Computed values

Crystal & Space group & System & Theory & Remark & Result \\
\hline
CaSnO$_{3}$ perovskite & - & space group Pnma, zero stress, pseudocubic axes with a ≤ b ≤ c & PBEsol on r2SCAN+rVV10 geometries & not checked against measurements & mean Born effective charge Z*$_{aa}$ of Ca 2.38 e; mean Born charge of calcium in the b direction 2.48 e; ⟨Z*$_{cc}$⟩ of Ca 2.48 e; mean Born effective charge Z*$_{aa}$ of Sn 4.19 e; mean Born charge of tin in the b direction 4.22 e; ⟨Z*$_{cc}$⟩ of Sn 4.22 e \\
Ga-substituted wurtzite AlN (50% cation-site substitution) & - & zero stress, one Al$_{24}$Ga$_{24}$N$_{48}$ SQS supercell, coherent switching path through the planar layered-hexagonal structure & HSE06 on r2SCAN+rVV10 geometries & - & calculated electronic band gap (at the transition state) 3.60 eV \\
ZrHfO$_{4}$ & Pc, #7 & complex of substitutional N on the O site and an O-site vacancy (NO–VO), polar orthorhombic phase, Hf and Zr in alternate (001) planes, charge 0, spin 1/2, on the O site with 1 Hf and 2 Zr at a mean 2.11 Å and the O site with 2 Hf and 2 Zr at a mean 2.19 Å, about C1 symmetry, nucleus: Zr with 6 O at 2.10 to 2.22 Å, with the most spin & HSE06 & the isotropic part is numerically unsure by about 3 MHz; the isotropic part lacks core polarization & ⁹¹Zr Fermi contact term A$_{iso}$ -142 MHz \\
one aluminum atom on a free-standing graphene sheet with a single carbon vacancy & - & - & r2SCAN+rVV10 & not checked against measurements; leaving the opening costs more & through-sheet diffusion barrier from where the atom lands 1.38 eV \\
gaseous InF3(OMe2) & - & name: (dimethyl ether)trifluoroindium & ωB97M-V without VV10//ωB97X-D3(BJ) & not checked against measurements & isotropic static electronic polarizability 9.15 Å3 \\
5-layer stack of WS2 in AbA CaC AbA BcB CaC stacking & - & bottom-up stacking notation, uppercase anions & HSE06 on r2SCAN+rVV10 geometries & not checked against measurements & E$_{CBM}$(K) − E$_{vac}$ (top side) -3.949 eV; proportion of the conduction-band-edge state localised in layer 1 from the bottom 0.00 %; proportion of the conduction-band-edge state localised in layer 2 from the bottom 100 %; proportion of the conduction-band-edge state localised in layer 3 from the bottom 0.00 %; proportion of the conduction-band-edge state localised in layer 4 from the bottom 0.00 %; proportion of the conduction-band-edge state localised in layer 5 from the bottom 0.00 % \\
wurtzite AlN with 12.5% Ca and 12.5% Zr on the cation sublattice & - & zero stress, one Al$_{36}$Ca$_{6}$Zr$_{6}$N$_{48}$ SQS supercell, best unconstrained minimum-energy path found for switching 48 f.u. & r2SCAN & not checked against measurements & barrier height for polarization switching 51.3 meV per formula unit \\
gaseous IrCl & - & name: iridium monochloride & B2GP-PLYP-D3(BJ)//ωB97X-D3(BJ) & not checked against measurements; not a one-electron transition, so may not be a spectrum's first strong band & vertical IE 9.12 eV \\
amorphous InGaZnO$_{4}$ with a low mass density of 4.75 g cm⁻³ & - & O atom (bonded to 2 Ga and 1 Zn; 3.97 Å from the defect) at interstitial H (charge -1; as H on metal; nearest metals In at 1.9 Å, In at 2.1 Å, In at 2.8 Å, In at 2.8 Å and Zn at 2.9 Å) & HSE06 on r2SCAN geometries & such values missed their lab check; a learned potential made the glass; the structure isn't a minimum in HSE06; usually not the lowest form at this charge & ¹⁷O quadrupole coupling C_Q (eQV_zz/h) 5.53 MHz \\
gas-phase dissociation InMe2(NHtBu) → InMe(NHtBu) + CH3 & - & - & ωB97M-V//ωB97X-D3(BJ) & not checked against measurements & bond strength (BDE, 0 K) 2.78 eV \\
AlN in the flat-layer P6_3/mmc-type hexagonal structure (planarity imposed), 16.7% of cation sites occupied by Gd & - & film constrained in plane to the (0001) net of the wurtzite phase, equibiaxial strain +3%, alloy modeled by one Al$_{40}$Gd$_{8}$N$_{48}$ SQS & r2SCAN+rVV10 & not checked against measurements & unit-cell parameter a 3.324 Å; lattice constant c 4.554 Å \\
baddeleyite-type HfO$_{2}$ & - & complex of substitutional Ti on the Hf site and an O-site vacancy (TiHf–VO), charge -2, spin 1, on the O site with 4 Hf at a mean 2.20 Å, about C1 symmetry, nucleus: Hf with 7 O at 2.04 to 2.27 Å, 3.37 Å from the atom with the most spin & HSE06 & hardly checked against measurements for such a metal; the isotropic part lacks core polarization & smallest-magnitude principal value of the ¹⁷⁷Hf hyperfine tensor 3.08 MHz; principal component of A(¹⁷⁷Hf) with the second-largest magnitude 3.48 MHz; ¹⁷⁷Hf principal hyperfine coupling constant (largest in magnitude) 3.60 MHz \\
alpha-cristobalite SiO$_{2}$ (101) surface, single silanol coverage 4.9 /nm² & - & reaction O-BCl2* + H → O-BCl* + HCl (ligand's removal by a hydrogen atom; following O-H* + BCl3 → O-BCl2* + HCl; the grafted B is bonded to one O of the surface), in-plane supercell area 1.63 nm² & transition-state theory on RPBE//r2SCAN+rVV10 & not checked against measurements & log10 of the number of barrier crossings per second per free site from the gas at 1 Torr, 100 °C -5.3; log10 of the number of barrier crossings per second per free site from the gas at 1 Torr, 200 °C -3.0; log10 of the number of barrier crossings per second per free site from the gas at 1 Torr, 300 °C -1.5; log10 of the number of barrier crossings per second per free site from the gas at 1 Torr, 400 °C -0.5 \\
reaction H2* + Cl* → HCl* + H* on Si-terminated hexagonal MoSi2(10-11) & - & - & optB88-vdW//rev-vdW-DF2 & not checked against measurements & ΔE$_{rxn}$ (species adsorbed separately) 0.73 eV \\
reaction Ru(C2H5)Cp(CO)2* + H* → RuCp(CO)2* + C2H6* on Ru(0001) precovered with 10.1 H per nm² & - & slab cell with a surface area of 1.59 nm² & harmonic transition-state theory on r2SCAN+rVV10//rev-vdW-DF2 & the same calculation in rev-vdW-DF2 missed its lab check on clean surfaces' barriers; the barrier may be too high, as the path starts above the reactants' lowest state; the search may have missed a lower arrangement of the layer; may be too fast, as any rise to the separated fragments isn't counted & log10 k$_{fwd}$ (s⁻¹ per site, unit coverages) at 200 °C 0.6; log10 k$_{fwd}$ (s⁻¹ per site, unit coverages) at 300 °C 2.8; log10 k$_{fwd}$ (s⁻¹ per site, unit coverages) at 400 °C 4.4 \\
RhSi & Pnma & Rh vacancy & r2SCAN & this method missed its lab check on diffusion in compounds; a lower path may exist & migration barrier along the a axis 2.66 eV; activation energy for diffusion along a (formation + migration), stoichiometric crystal at 300 °C 4.82 eV; E$_{m}$ along b 2.82 eV; total diffusion barrier along the b axis including defect formation, at stoichiometry and 300 °C 4.98 eV; migration barrier along c 3.38 eV; activation energy for diffusion along c (formation + migration), stoichiometric crystal at 300 °C 5.54 eV \\
Ge(100)-(2×1), with one OH and one H on each dimer, and every OH on the same side of the row & - & reaction O-H* + SiH3(NiPr2) → O-SiH3* + HNiPr2 (first ligand exchange), 1.28 nm² cell & ωB97M-V//r2SCAN+rVV10 & not checked against measurements; the by-product is still bonded & reaction energy ΔE, separated reactants → adsorbed products (before desorption) -0.60 eV \\
ClF$_{3}$(ads) on a-Al$_{2}$O$_{3}$, OH site density 7.2 /nm² & - & adsorbed as the whole molecule, 0.90 per square nanometre & r2SCAN+rVV10 & not checked against measurements; one small patch, and a learned potential made the glass; the surface is metastable, as it has a lower form; at best metastable, as a reacted form is lower in r2SCAN+rVV10 & ΔE$_{ads}$ (negative means binding) -1.27 eV \\
Al$_{3}$Sc(111)/Ti-terminated TiN(111) coincidence interface with an interstitial H atom & - & areal solute density 1/0.87 nm⁻², commensurate 1:4 surface cells, θ = 0°, ε(TiN) = -3.4%, -3.4% & PBEsol & not checked against measurements; an idealized interface, with no sites tried inside the TiN & interstitial segregation energy from bulk Al$_{3}$Sc at the lowest-energy segregation site (negative if exothermic) -1.31 eV \\
O vacancy with added H near the amorphous Al$_{2}$O$_{3}$/amorphous InGaZnO$_{4}$ interface & - & depth in a-InGaZnO$_{4}$ = 2.5 Å, relative to interface 2 & r2SCAN & one site in one model; the passivant doesn't stay bonded at the defect; includes a wider rearrangement of the stack; its depth differs with its charge; not checked against measurements & E$_{bind}$ of H (isolated-atom reference, positive = stable against loss of the atom), E$_{F}$ at the amorphous InGaZnO$_{4}$ CBM 3.73 eV \\
beta-Si$_{3}$N$_{4}$ & - & B in an interstitial position (B$_{\mathrm{i}}$), at the lowest point of the migration energy curve & r2SCAN & a rival form or path lies close; not checked against measurements & relaxation volume in charge state -1 with the Fermi level at the valence band maximum 10.8 Å3; defect relaxation volume in charge state -1 at E$_{F}$ = E$_{CBM}$ 8.5 Å3 \\
wurtzite AlN & P63mc & Mn on Al's site, charge +2, 2 unpaired electrons, no free-carrier scattering, 1e20 defects/cm³, averaged over directions & PBEsol (partly with r2SCAN force constants) + T-matrix and Boltzmann transport & the same calculation in r2SCAN missed its lab check on dopants that give free carriers; the defect's scattering is probably a little low; leaves out scattering by the defect's spin or reorientation & lattice thermal conductivity at room temperature with defect scattering from force-constant changes only 223 W m⁻¹ K⁻¹ \\
gaseous BH2OH & - & 10 Pa in 100 Pa N$_{2}$ & unimolecular rate theory on ωB97M-V//PBE0-D3(BJ) & this method missed its lab check on main-group rates & log10 of the total rate of unimolecular breakdown in one step, in s⁻¹, at 100 °C -21.1; log10 of the total rate of unimolecular breakdown in one step, in s⁻¹, at 200 °C -14.2; log10 of the total rate of unimolecular breakdown in one step, in s⁻¹, at 300 °C -9.7; log10 of the total rate of unimolecular breakdown in one step, in s⁻¹, at 400 °C -6.6; decomposition temperature at a total one-step unimolecular rate of 0.01 s⁻¹ 640 °C \\
gaseous LuOCl⁻ & - & doublet, anion of: chlorooxolutetium & ωB97X-D3(BJ) & - & mode 1 harmonic frequency (3 modes sorted low to high) 131 cm⁻¹; mode 2 harmonic frequency (3 modes sorted low to high) 270 cm⁻¹; mode 3 harmonic frequency (3 modes sorted low to high) 792 cm⁻¹ \\
indium ad-atom on a free-standing single sheet of hexagonal BN & - & - & rev-vdW-DF2 & not checked against measurements & formation energy for q = 0 with μ_In = E(bulk In) 2.13 eV \\
wurtzite AlN with 8.33% Mg and 8.33% Hf on the cation sublattice & - & (0001) film, -2% biaxial strain, one Al$_{40}$Mg$_{4}$Hf$_{4}$N$_{48}$ SQS & r2SCAN+rVV10 & - & effective coordination of N atoms 3.9; mean bond length at N sites 1.896 Å \\
amorphous Ir80N20 & - & melt-quenched & LDA on PBEsol geometries & some light atoms bonded to each other; a learned potential made the glass & density of states at the Fermi energy N(E$_{F}$) 0.89 states/(eV atom) \\
single Cu atom adsorbed on clean ZrN(100) & - & - & transition-state theory on RPBE with r2SCAN+rVV10's prefactor & the same calculation in r2SCAN+rVV10 missed its lab check on barriers; the program warned about an electronic state; only a scale, as the barrier is under 3 kT & single-path hopping rate in the most favourable direction at 25 °C 5e+11 s⁻¹; single-path hopping rate in the most favourable direction at 100 °C 6.3e+11 s⁻¹; single-path hopping rate in the most favourable direction at 250 °C 8.1e+11 s⁻¹; single-path hopping rate in the most favourable direction at 400 °C 9.4e+11 s⁻¹ \\
polar orthorhombic (space group No. 29) Hf$_{0.5}$Zr$_{0.5}$O$_{2}$ co-substituted with La (6.25% of cation sites) and Ge (3.12% of cation sites) plus compensating O-site vacancies (1.56% of O sites) & - & zero stress, single Zr$_{15}$Hf$_{14}$La$_{2}$GeO$_{63}$ SQS, single domain, axis 1 ∥ long axis, axis 3 ∥ P (fluorite reference) & r2SCAN & not checked against measurements & piezoelectric constant e$_{33}$ -1.13 C/m²; piezoelectric constant e$_{31}$ -1.56 C/m²; piezoelectric constant e$_{32}$ -1.31 C/m²; piezoelectric constant e$_{15}$ -0.18 C/m²; piezoelectric constant e$_{24}$ 0.71 C/m² \\
bare cobalt(0001) & - & reaction [C6H17N2Si]* + CoCp2 → C5H5* + [C6H17N2Si]Co(C5H5)* (CoCp2 = bis(cyclopentadienyl)cobalt) at a full inhibitor layer of bis(dimethylamino)dimethylsilane (bound by SiMe2(NMe2)2 → SiC6H17N2* + ½ H2; 0.7 per nm²), in-plane cell area 1.47 nm² & r2SCAN+rVV10 & not checked against measurements & E$_{TS}$ − E(separated reactants) 0.16 eV; E$_{a}$ from the adsorbed state 1.18 eV; ΔE$_{rxn}$ (separated reactants → adsorbed products) -0.68 eV \\
clean (111) surface of rhodium & - & P atom (bonded to 3 H, and to Rh of the surface) of intact adsorbed PH3, coverage = 1.01/nm2 & RPBE ΔSCF on r2SCAN+rVV10 geometries & its lab check passed, but had no case like this; at best metastable, as a reacted form is lower & P 2p3/2 binding energy (referenced to the Fermi level, calibrated to one measured line) 130.69 eV \\
CH$_{2}$OH on the Al-terminated (110) surface of Al$_{3}$Ta & - & - & r2SCAN+rVV10//rev-vdW-DF2 & the same calculation in rev-vdW-DF2 missed its lab check & energy of formation from CH$_{4}$(g), H$_{2}$O(g) and H$_{2}$(g) 0.84 eV \\